Calculated properties

MgTi6Ru7(11-20) slab [R-3] / r²SCAN / work function 3.99 eV
Y2Mn3Al9 [Cmcm], (010) surface / r²SCAN / work function 3.60 eV
Ti2AsH(011) slab [Cmcm] / r²SCAN / work function 3.75 eV
Zr2Si(101) slab [I4/mcm] / r²SCAN+rVV10 / work function 3.34 eV
C54 TiGe2(100) slab [Fddd] / r²SCAN+rVV10 / work function 4.67 eV
Zr3WRe5 [R-3], (01-12) surface / r²SCAN / work function 4.29 eV
ThCoGe2(010) slab [Cmcm], no spin / r²SCAN / work function 4.73 eV
BaNi2P4(111) slab [Fddd], no spin / r²SCAN / work function 3.02 eV
TiW4(107) slab [I4/mmm] / r²SCAN / work function 4.48 eV
TiPtB(0001) slab [P-3m1] / r²SCAN / work function 4.28 eV
Ti2Bi2N(0001) slab [R-3m] / vdW-DF-cx / work function 4.13 eV
fcc La [Fm-3m], (111) surface / r²SCAN / work function 3.23 eV; vs expt.: La (P63/mmc): work function 3.3 eV (value at 0 K)
LaThB4C2 [R-3m], (11-26) surface / PBEsol / work function 3.11 eV
Co3Si(010) slab [Cmmm] / r²SCAN / work function 4.72 eV
SrMnO3(211) slab [Pm-3m] / r²SCAN / work function 4.55 eV
NaTh2S3 [P-3m1], (01-14) surface / r²SCAN / work function 2.33 eV
LaAl3 [Cmcm], (111) surface / r²SCAN / work function 3.80 eV
W2Ge3Si(111) slab [P-4m2] / r²SCAN / work function 4.60 eV
YCuAs2 [P4/nmm], (112) surface / r²SCAN+rVV10 / work function 4.31 eV
Fe2Pd2PtAl [P2/m], (20-1) surface / r²SCAN / work function 4.79 eV
KCoGa6(102) slab [P4/mmm] / r²SCAN+rVV10 / work function 3.77 eV
ReIr4(301) slab [I4/m] / r²SCAN / work function 4.96 eV
Mo3Si4(112) slab [I4/mmm] / r²SCAN / work function 4.15 eV
LiCoGa2(210) slab [Fm-3m] / r²SCAN+rVV10 / work function 3.82 eV